Computed values

HSE06+D3 run on AlPSnS in P3m1 finished: volume = 24.7 Å³ per atom
HSE run on AlAu3O6 in C2/m, #12, -1% [010] uniaxial strain (remark: doubtful: two programs disagree under PBEsol) finished: volume = 12.2 Å³ per atom
HSEsol run on tungsten diselenide in P-6m2, #187, 0.5 GPa finished: calculated band gap = 1.52 eV [experiment: WSe2 (P63/mmc) at ambient pressure: band gap 1.16 eV (single crystal, indirect, photocurrent spectroscopy)]
r²SCAN run on Al2In4NSb5 in Pm, #6 finished: formation energy = -0.08 eV per atom
GGA-PBEsol run on Ca2MnO2SSeZn in P3m1, #156 finished: volume = 18.0 Å³ per atom
r²SCAN run on AuCu3 in P4/nmm, #129 (remark: doubtful: two programs disagree under PBEsol) finished: mean distance from the Au site to its 12 nearest neighbours = 2.842 Å
r²SCAN run on Ga2O7Si2 in C2/m, #12 finished: shortest distance from Si to its first shell of neighbours = 1.588 Å, longest distance from Si to its first shell of neighbours = 1.644 Å
HSE run on cobalt carbodiimide in P63/mmc, #194 finished: calculated band gap = 0.00 eV
HISS run on C4H12F2CuN20 in P4nc, #104 finished: largest spin moment on one atom = 0.795 μB
PET-OMAD-S (machine-learned potential) run on AgBaSn6 in P4/mmm, #123 finished: volume = 29.3 Å³ per atom
rev-vdW-DF2 run on PbSnSe2 in Amm2 finished: volume = 27.8 Å³ per atom
r²SCAN run on GeMg4P8Sn3 in P1, #1 finished: calculated smallest direct gap = 1.903 eV
r2SCAN+rVV10 run on Pt2Se8VZr in P2/m, #10 finished: formation energy = -0.73 eV per atom
r²SCAN run on AgAu7CuSn3 in Imm2, #44, -2.4% [010] uniaxial strain finished: longest distance from Cu to its first shell of neighbours = 2.960 Å, mean transverse strain = 1.079 %
MACE-MPA-0 (machine-learned potential) run on In2Ta3Ti3 in I4mm, #107 finished: elastic constant C44 = 83.66 GPa, Poisson's ratio (Hill average) = 0.348, longitudinal speed of sound in a polycrystal = 4.323 km/s, transverse speed of sound in a polycrystal = 2.089 km/s, elastic Debye temperature = 264.5 K
GGA-PBEsol run on Y3Lu3Al2N in Fmm2 finished: lowest optical phonon at the zone centre (negative if imaginary) = 34.62 cm⁻¹